Computed values

Task: estimate the LDA result for a sheet of ordered PbS<sub>0.5</sub>Se<sub>0.5</sub> (+1.6% biaxial strain in its plane) (remark: doubtful).
Answer: hole eff. mass (directional harmonic avg.) 0.178 mₑ, strain energy per atom 5.343 meV per atom and average in-plane stress (tensile positive) 1.147 N/m

Q: What does r2SCAN+D3(BJ)-ATM give for C8H10BrNO [P-1] (remark: doubtful)?
A: The hole eff. mass (directional harmonic avg.) is 5.962 mₑ.

Q: What does rVV10 give for C<sub>18</sub>H<sub>10</sub>Cl<sub>2</sub>O<sub>2</sub>Se<sub>2</sub> [P-1] (at 4 GPa) (remark: doubtful)?
A: The hole eff. mass (directional harmonic avg.) is 3.824 mₑ.

Q: What does PBEsol give for BaSiS3 [C2/m] (on the lattice of BaSiSe3) (remark: doubtful)?
A: The hole eff. mass (directional harmonic avg.) is 1.861 mₑ.

Task: estimate the r2SCAN-L result for Li<sub>3</sub>VO<sub>4</sub> (lithium vanadium oxide) [I-42m] (remark: doubtful).
Answer: hole eff. mass (directional harmonic avg.) 4.395 mₑ

Q: What does r2SCAN give for wurtzite-derived Mg<sub>2</sub>N<sub>3</sub>P (-1.2% biaxial strain in the (100) plane)?
A: The hole eff. mass (directional harmonic avg.) is 1.140 mₑ, the strain energy per atom is 3.137 meV per atom and the average of the two in-plane principal stresses (tension taken as positive) is -3.644 GPa.

Q: What does HSE06 give for ordered Cs<sub>0.5</sub>Na<sub>0.5</sub>Br [P4/nmm] (+1.5% biaxial strain in the (001) plane) (remark: doubtful)?
A: The hole eff. mass (directional harmonic avg.) is 1.352 mₑ.

Q: What does r2SCAN-L give for CsK<sub>2</sub>InBr<sub>4</sub> (cesium potassium indium bromide) [I4/mmm] (at 1 GPa)?
A: The hole eff. mass (directional harmonic avg.) is 0.472 mₑ.

Q: What does LDA give for C<sub>7</sub>H<sub>4</sub>Br<sub>2</sub>O [P2<sub>1</sub>/m]?
A: The hole eff. mass (directional harmonic avg.) is 1.473 mₑ.

Q: What does GLLB-SC give for Hf2TiSiO8 [Cmm2] (-3% biaxial strain in the (001) plane)?
A: The hole eff. mass (directional harmonic avg.) is 2.391 mₑ.

Q: What does r2SCAN give for Al<sub>5</sub>As<sub>3</sub>InP<sub>3</sub> [P3m1] (-2.25% uniaxial strain along [11-20], other dimensions held)?
A: The hole eff. mass (directional harmonic avg.) is 0.321 mₑ, the strain energy per atom is 5.420 meV per atom and the uniaxial stress (tension positive) is -3.475 GPa.

Task: estimate the r2SCAN result for Ba<sub>2</sub>BiFO<sub>3</sub> [P4/nmm].
Answer: hole eff. mass (directional harmonic avg.) 0.267 mₑ

Q: What does r2SCAN give for Mn<sub>4</sub>Si<sub>7</sub> (manganese silicide) [P-4c2] (+0.8% uniaxial strain along [001])?
A: The hole eff. mass (directional harmonic avg.) is 1.986 mₑ, the strain energy per atom is 0.845 meV per atom and the uniaxial stress (tension positive) is 2.913 GPa.

Task: estimate the HSE06+D3 result for Cl [Cmce] (+2.25% uniaxial strain along [100], other dimensions held) (remark: doubtful).
Answer: hole eff. mass (directional harmonic avg.) 7.066 mₑ

Task: estimate the EV93 result for BaSe<sub>3</sub>Si [C2/m] (remark: doubtful).
Answer: hole eff. mass (directional harmonic avg.) 1.209 mₑ

Q: What does PBEsol give for Al<sub>2</sub>AsBN<sub>2</sub> [P3m1]?
A: The hole eff. mass (directional harmonic avg.) is 0.325 mₑ and the median optical transition energy is 6.401 eV.